DFT results

Crystal & Case & Theory & Remark & hop distance over the barrier [Å] & Largest shift in position of a glass atom from before to after the hop [Å] & Barrier height of that single hop above the higher of its two minima, at coarser numerical settings [eV] & Hopping barrier for that one jump from its deeper minimum, using coarser settings [eV] \\
\hline
a-SiO$_2$ (normal density, bond-switching model) & one Ne atom, diffusion bottleneck of a single cell, in an Si7O7 ring, centered 2.23 Å from the closest atom of the guest-free glass, closest contact d(Ne–O) = 2.44 Å & r2SCAN+rVV10 & the glass is a bond-switching model & 4.8 & 0.0 & 0.40 & 0.41 \\
P-doped amorphous SiO2 (PSG) with eight Si atoms for every P atom (simulation cell Si$_{32}$P$_4$O$_{74}$) & one CH4 molecule, diffusion bottleneck of a single cell, in an Si9P1O10 ring, centered 2.23 Å from the closest atom of the guest-free glass, closest contact d(H–O) = 2.01 Å & r2SCAN+rVV10 & the glass is a bond-switching model & 6.5 & 0.3 & 1.04 & 1.29 \\
Si$_{32}$C$_{16}$O$_{48}$H$_{32}$ supercell representing OSG (SiCOH) with one CH$_2$ bridge per three oxygen bridges & one NO molecule, at the diffusion bottleneck of one model cell, within a ring of 10 silicon, 3 carbon and 7 oxygen atoms, centred 1.62 Å from the nearest atom of the undistorted glass, with a closest contact of 2.10 Å between O and H & r2SCAN+rVV10 & the glass is a bond-switching model; the search can miss sites where the gas takes an electron or reacts & 6.7 & 0.2 & 0.61 & 0.90 \\